| Crystal | Symmetry | Case | Method | Remark | Result |
|---|---|---|---|---|---|
| Ba2CuO2F | No. 166 | - | PBEsol | doubtful | average electron effective mass 1.28 m_0 |
| Ca2Ge2Te3Se | No. 6 | - | HSE06 | doubtful: it includes the strain energy of another functional's geometry | alloy formation enthalpy from the R-3m parent compounds CaGeTe2 and CaGeSe2 13.27 meV/atom |
| Sr2PtO4 | No. 65 | - | r2SCAN | - | density ρ 6.128 g/cc; mean NN distance 2.193 Å; a 7.358 Å; length of lattice vector b 9.628 Å; length of lattice vector c 3.323 Å; average distance between Sr and its 6 nearest neighbours 2.493 Å |
| MgAl2O4 spinel | Fd-3m | +1.2% uniaxial strain along [111] | r2SCAN | - | computed energy band gap 6.08 eV |
| TiSiC2 | Pmn21 | - | PET-MAD-S 1.6 (machine-learned potential) | - | formation energy per atom -0.25 eV atom⁻¹ |
| Mg2Hg3Se3Te2 | R3m | -3% biaxial strain in the (0001) plane | PBEsol | - | ΔE vs. the undeformed cell 13.18 meV/atom; average in-plane stress (tensile positive) -2.358 GPa |
| Ti3Ta2NbW3Al3 | Imm2 | - | HSE06 | - | mean atomic volume 16.3 Å3/atom |
| Rb4HCl3 | No. 65 | - | PBEsol | doubtful | directionally averaged hole effective mass (harmonic mean) 4.481 m_0 |